{"compound": "Mg2CdY3Cu3", "space_group": "Amm2", "method": "HSE06", "cell volume per atom [Å³ per atom]": 22}
{"compound": "Mg5Zn", "space_group": "Amm2", "method": "PBEsol", "cell volume per atom [Å³ per atom]": 21}
{"compound": "Cr3Sn", "space_group": "Pm-3n", "method": "BEEF-vdW", "cell volume per atom [Å³ per atom]": 14}
{"compound": "Fe2Pt3Ni2", "space_group": "Cm", "method": "PET-OMat-S (machine-learned potential)", "cell volume per atom [Å³ per atom]": 13}
{"compound": "Pb2CaB6O12", "space_group": "R-3", "system": "(0001)-plane biaxial strain: -1.5%", "method": "rev-vdW-DF2", "cell volume per atom [Å³ per atom]": 12}
{"compound": "Ti4InN2S", "space_group": "P-6m2", "system": "(11-20)-plane biaxial strain: -1.2%", "method": "HSEsol", "cell volume per atom [Å³ per atom]": 13}
{"compound": "Na3GaI4", "space_group": "I4/mmm", "system": "-1.5% uniaxial strain along [110]", "method": "AM05", "cell volume per atom [Å³ per atom]": 34}
{"compound": "W2Mo2CrC5", "space_group": "Amm2", "system": "(001)-plane biaxial strain: -3%", "method": "PBEsol", "cell volume per atom [Å³ per atom]": 9}
{"compound": "CaYSe2", "space_group": "P4/mmm", "method": "PET-OMat-S (machine-learned potential)", "cell volume per atom [Å³ per atom]": 25}
{"compound": "RbHgTlCl6", "space_group": "P312", "method": "PET-OMAD-S (machine-learned potential)", "cell volume per atom [Å³ per atom]": 32}
{"compound": "IrSbTe", "space_group": "P21/c", "method": "PBEsol", "cell volume per atom [Å³ per atom]": 23}
{"compound": "TlAlPAs", "space_group": "I41md", "method": "MS-PBEl", "cell volume per atom [Å³ per atom]": 21}
{"compound": "LuAlH6", "space_group": "R-3m", "system": "at 4 GPa", "method": "optPBE-vdW", "cell volume per atom [Å³ per atom]": 8}
{"compound": "CsCrO2", "space_group": "Fd-3m", "method": "MACE-MPA-0 (machine-learned potential)", "cell volume per atom [Å³ per atom]": 21}
{"compound": "AsS2", "space_group": "Pa-3", "method": "LDA", "cell volume per atom [Å³ per atom]": 18}
{"compound": "CuPtNi2Al2", "space_group": "Amm2", "system": "ε_[001] = -1.6%, uniaxial", "method": "HSE06", "cell volume per atom [Å³ per atom]": 12}
{"compound": "V4Pd", "space_group": "Fmmm", "system": "at 8 GPa", "method": "r2SCAN", "cell volume per atom [Å³ per atom]": 13}
{"compound": "Cs2FeBrF6", "space_group": "I4/mmm", "system": "NSP calculation", "method": "PBEsol", "remark": "doubtful: the cells may differ in a second way, such as a distortion that only some of them made, so their differences needn't come from the stated change", "cell volume per atom [Å³ per atom]": 19}
{"compound": "skutterudite LaOs4As12", "method": "PBEsol", "cell volume per atom [Å³ per atom]": 18}
{"compound": "GaAl5P5As", "space_group": "P3m1", "method": "r2SCAN", "cell volume per atom [Å³ per atom]": 21}
{"compound": "LaCr2Si2", "space_group": "I4/mmm", "system": "ε_[110] = +0.8%, uniaxial", "method": "MACE-MPA-0 (machine-learned potential)", "cell volume per atom [Å³ per atom]": 18}
{"compound": "BeNa2GeS4", "space_group": "I-4", "method": "r2SCAN", "cell volume per atom [Å³ per atom]": 21}
{"compound": "CaIn5O8", "space_group": "F-43m", "system": "at 10 GPa", "method": "r2SCAN", "cell volume per atom [Å³ per atom]": 13}
{"compound": "Hf3TiIr6", "space_group": "Amm2", "method": "SG4", "cell volume per atom [Å³ per atom]": 16}